Calculated properties

Task: estimate the HSE06@PBE result for a N dopant on an O site (site 2 of 6) in Ga4SnSiO10 in Amm2, #38 (x_N = 5%).
Answer: theoretical electronic gap between occupied and empty levels 2.202 eV, total spin magnetic moment of the cell 1 μB and maximum site-projected spin moment 0.271 μB

Task: estimate the DFT-LDA result for an In4AlP5(11-20) slab in R3m, #160 (slab thickness = 4.1 Å).
Answer: E_vac − E_CBM 3.92 eV

Q: What does HSE06@PBE give for w-AlN?
A: The theoretical largest energy gap near the Fermi level is 5.540 eV and the theoretical electronic gap between occupied and empty levels is 5.540 eV.
When it is measured, the band gap is 6.2 eV (wurtzite, 300 K, direct).

Task: estimate the DFT (PBE) result for neutral Cl on the Br site in Cs2Rb2Cl3Br in Pmm2, #25 (32-atom simulation cell, +0.8% equibiaxial strain parallel to (100), a {110} plane of the underlying tetragonal lattice).
Answer: average outward displacement of the defect's nearest neighbors -0.043 Å and displacement d_max of the most displaced host atom 0.065 Å

Task: estimate the PBE+D3(BJ) result for an atomically thin sheet of monoclinic GaTe (layer number N = 1).
Answer: average nearest-neighbor distance ⟨d_NN⟩ 2.554 Å, z_max − z_min of the atomic positions 5.465 Å, lattice parameter a 4.199 Å and b lattice parameter 23.25 Å

Task: estimate the r²SCAN+D3(BJ) result for an atomically thin sheet of HfZrS4 in C2/m, #12 (layer number N = 1).
Answer: E_vac − E_CBM 5.21 eV

Q: What does rev-vdW-DF2 give for a sheet of GeBi2Te4 in R3m (2 layers)?
A: The average nearest-neighbor distance ⟨d_NN⟩ is 3.035 Å, the z_max − z_min of the atomic positions is 25.32 Å and the average interlayer spacing is 14.05 Å.

Task: estimate the DFT (PBEsol) result for the (110) surface of CoTi in Pm-3m (12.5 Å film).
Answer: surface energy per unit area 1.99 J m⁻²

Task: estimate the DFT-LDA result for neutral In on the Ga site (site 2 of 2) in InGa4P5 in Imm2, #44 (30-atom supercell, referenced to the pure elements) (remark: doubtful: it includes the strain energy of another functional's geometry).
Answer: E_form 0.25 eV

Task: estimate the DFT (PBE) result for the (010) surface of TaWO4 in Cmmm (14.2 Å film).
Answer: average nearest-neighbor distance ⟨d_NN⟩ 1.979 Å, z_max − z_min of the slab's atomic positions 13.84 Å and smallest interatomic separation 1.857 Å

Q: What does DFT-LDA give for an AlSb(100) slab in I-4m2, #119 (slab thickness = 10.9 Å)?
A: The density of states within about 0.2 eV of the Fermi energy is 0.428 states/eV per atom.

Task: estimate the DFT-LDA result for a HfZr2N3(10-10) slab in P-3m1, #164 (slab thickness = 5.5 Å) (remark: doubtful: it includes the strain energy of another functional's geometry).
Answer: surface energy per unit area 3.19 J m⁻²

Q: What does r2SCAN meta-GGA give for Sn3Ge5S3Se5 in Pm, #6 (remark: doubtful: it includes the strain energy of another functional's geometry)?
A: The E_f is -0.29 eV/atom.

Q: What does DFT-LDA give for InGaSb2 in Pmn2_1, #31?
A: The average volume per atom is 30.7 Å3/atom.

Task: estimate the PET-OMat-S (machine-learned potential) result for In2BrI in C2/m, #12.
Answer: incompressibility 11 GPa

Task: estimate the DFT (PBE) result for TaNbAsP in Imm2, #44.
Answer: average volume per atom 16.8 Å3/atom